Rb2PbGeI6 [Fm-3m]; r2SCAN+rVV10; nearest-neighbour Ge–I distance 2.93 Å; nearest-neighbour Pb–I distance 3.12 Å; nearest-neighbour Rb–I distance 4.28 Å